compound, symmetry, case, theory, surface energy [J/m²]
MAB phase manganese aluminum boride, -, (151) face, DFT-r2SCAN, 2.27
GeTeSe, P21/m, (101) surface, r2SCAN+rVV10, 0.32
Be8Cd8Ge16SbP31, P1, (1-10) surface, DFT-r2SCAN, 0.80
Mn₁₆Si₁₅O₄₅(CO₃), P1, (001) face, r2SCAN+U, 1.02
Pb₂₄O₂₃Te, Amm2, (102) face, r2SCAN+rVV10, 0.29
Mg₂Al₇, C2/m, (201̄) face, DFT-r2SCAN, 0.94
FeCo₄Al₃, Im3̄m, (321) face, DFT-r2SCAN, 2.64
Li2PbO3, C2/c, (10-1) surface, DFT-r2SCAN, 0.73
CaHf₃N₄, P6₃/mmc, (101̄0) face, DFT-r2SCAN, 1.96
Ca₇Au₃, Pbca, (001) face, DFT-r2SCAN, 0.63
NbCuGa, Amm2, (102) face, DFT-r2SCAN, 2.07
NaCaLuF₆, Imm2, (110) face, DFT-r2SCAN, 0.43
Tm3Mg2Al, P-3m1, (11-20) surface, DFT-r2SCAN, 1.15
ZrTiAs, I4/mmm, (112) surface, DFT-r2SCAN, 1.72
V₆GeSi, Pm3̄, (100) face, DFT-PBEsol, 2.64
NiCdBi, F4̄3m, "(311) face, no spin", RPBE, 0.50